With DFT-HSE06, we obtain for K on Ga's site in wurtzite GaN [P63mc] (charge -1, spin 1/2, about Cs symmetry, nucleus: Ga with 4 N at 1.93 to 1.94 Å, 1.94 Å from the atom with the most spin, mean of 2 alike) (remark: the isotropic part lacks core polarization) a smallest-magnitude principal value of the ⁶⁹Ga hyperfine tensor of -86.7 MHz, a gallium-69 hyperfine parameter along the principal axis of second-strongest coupling of -88.1 MHz and a principal value of A(⁶⁹Ga) with the greatest magnitude of -91.8 MHz. Calculations on a Ga-on-As antisite defect paired with substitutional N on the As site in AsGa (charge -1, spin 1/2, about C1 symmetry, nucleus: Ga with 1 Ga at 2.45 Å and 3 As at 2.47 to 2.50 Å, 2.45 Å from the atom with the most spin) with DFT-HSE06 (remark: the isotropic part lacks core polarization) yield a smallest-magnitude principal value of the ⁶⁹Ga hyperfine tensor of 217 MHz, a gallium-69 hyperfine parameter along the principal axis of second-strongest coupling of 222 MHz and a principal value of A(⁶⁹Ga) with the greatest magnitude of 279 MHz. Calculations on In on Ga's site next to a vacancy of Ga in beta-Ga2O3 [C2/m] (charge -2, spin 1/2, on the Ga site with 4 O at a mean 1.84 Å and the Ga site with 6 O at a mean 2.00 Å, about Cs symmetry, nucleus: Ga with 4 O at 1.83 to 1.87 Å, 4.29 Å from the atom with the most spin) with DFT-HSE06 (remark: the isotropic part lacks core polarization) yield a smallest-magnitude principal value of the ⁶⁹Ga hyperfine tensor of -3.40 MHz, a gallium-69 hyperfine parameter along the principal axis of second-strongest coupling of -4.51 MHz and a principal value of A(⁶⁹Ga) with the greatest magnitude of -4.55 MHz. With DFT-HSE06, we obtain for substitutional N on the P site paired with a Ga vacancy in GaP (charge -1, spin 1, about C3v symmetry, nucleus: Ga with 4 P at 2.36 to 2.37 Å, 4.64 Å from the atom with the most spin, mean of 3 alike) (remark: the isotropic part lacks core polarization) a smallest-magnitude principal value of the ⁶⁹Ga hyperfine tensor of -4.60 MHz, a gallium-69 hyperfine parameter along the principal axis of second-strongest coupling of -4.77 MHz and a principal value of A(⁶⁹Ga) with the greatest magnitude of -5.07 MHz.